Calculated properties

r2SCAN ΔSCF on r2SCAN+rVV10 geometries predicts that an F atom (in C5HF6O2; bonded to C; F-C 1.32 Å; one of 2 alike) of reacted hexafluoroacetylacetone (enol) (split into C5HF6O2 (on Hf and O) and H (on O)) on clean (001)-oriented monoclinic HfO2 surface (coverage 0.95 per nm²) (remark: not checked against measurements; the surface is metastable, as it has a lower form; other products may be lower) has a core-level F 1s binding-energy shift (relative to F bonded to C in gaseous Hhfac, F-C 1.35 Å) of -1.01 eV, an initial-state part of the F 1s shift (relative to F bonded to C in gaseous Hhfac, F-C 1.35 Å) of 0.02 eV and a final-state (screening) part of the F 1s shift (relative to F bonded to C in gaseous Hhfac, F-C 1.35 Å) of -1.03 eV.
HSE06 ΔSCF on r2SCAN geometries gives a complex of F in an interstitial position and substitutional Mg on the Ga site in wurtzite GaN (charge 0, atom: F with 1 N at 1.51 Å and 1 Mg at 1.86 Å, part of the defect) (remark: such values missed their lab check, which had only other elements) a F 1s core-level shift with respect to F_N in the +2 charge state of -0.58 eV.